DFT results

compound	space group	case	theory	remark	result
reaction SiH* → H* + Si* on Si-terminated Mo3Si(110) precovered with 4.4 Cl per nm²	-	1.35 nm² cell	harmonic transition-state theory on rev-vdW-DF2	this method missed its lab check on clean surfaces' barriers	log10 k_fwd (s⁻¹) at 200 °C 9.1; log10 k_fwd (s⁻¹) at 300 °C 9.9; log10 k_fwd (s⁻¹) at 400 °C 10.4; log10(k_rev/s⁻¹) at 300 °C, per site at unit coverages 11.4
bare amorphous HfO2	-	surface Hf atom (bonded to 5 O, and to Br of the adsorbate; 1.7 Å below the adsorbate-free surface's top heavy atom) beside reacted HBr (split into Br (on Hf) and H (on O)), coverage 0.84 per nm²	PBEsol ΔSCF on r2SCAN+rVV10 geometries	its lab check passed, but had no case like this; one small patch, and a learned potential made the glass; its calibration, in a metal, may not carry over; other products may be lower; less sure for a transition metal in a compound	EB(Hf 4f7/2) (adsorbate-free surface E_vac = 0, calibrated to one experimental line) 21.68 eV
near-interface N_O in an a-HfO2/a-InGaZn4O7 stack	-	5.5 Å into the amorphous HfO2 from interface 2, at a site bonded to 4 Hf	HSE06 hybrid DFT	one site in one model	total spin moment in charge state -1 0.00 Bohr magnetons; N–Hf bond length, the shortest bond of the N atom, in charge state -1 2.031 Å; intrinsic atomic orbital charge, N atom, q = -1 -0.89 e
C	Fd-3m	Pt on C's site, charge -1, spin 3/2, about Td symmetry, nucleus: C with 3 C at 1.49 Å and 1 Pt at 1.88 Å, 1.88 Å from the atom with the most spin, mean of 4 alike	PBEsol on HSE06 geometries	-	isotropic ¹³C hyperfine coupling constant 4.00 MHz; b(¹³C) (where A∥ = a + 2b) 10.4 MHz; ∫(ρ↑ − ρ↓) dV over the atom's Voronoi cell 0.277 electrons